Simulation summary

At the HSE06 hybrid DFT level, a neutral S vacancy defect (v_S) (site 1 of 2) in TiMo₃S₂Se₆ [P3m1] (48-atom cell, chemical potentials of the pure elements) (remark: doubtful: it includes the strain energy of another functional's geometry) shows a formation energy of 3.5 eV. According to HSE06 hybrid DFT, a Heusler ScPd₂Ga(110) slab (6.7 Å thick) (remark: doubtful: it includes the strain energy of another functional's geometry) has a surface energy per unit area of 1.3 J/m². At the TM level, a CaAuAs(112̄0) slab [P6₃mc] (8.8 Å thick) shows an EA of 3.6 eV. At the HSE06 hybrid DFT level, a SrCaRhGa(112̄0) slab [R3m] (6.4 Å thick) shows an average DOS within approximately ±0.2 eV of the Fermi level of 0.680 states/eV per atom. At the SevenNet-0 (machine-learned potential) level, an O-for-N substitution (O_N) (next to 1 Hf, 3 Nb and 2 Zr) in HfZrNb₂N₄ [P1̄] (sublattice concentration 1/16) shows a ΔE_sub of -0.6 eV. At the B3LYP level, Bi₃Sb₃Se₄S₂Te₃ [P1] shows a calculated bandgap energy of 1.6 eV. At the WC level, the (11-20) surface of Hg2Zn2SeTe3 [P3m1] (6.6 Å film) shows an ionization potential (IP) of 5.4 eV. According to r2SCAN meta-GGA, the (001) surface of NbWB [Cmcm] (6.3 Å film) has a calculated bandgap energy of 0.0 eV.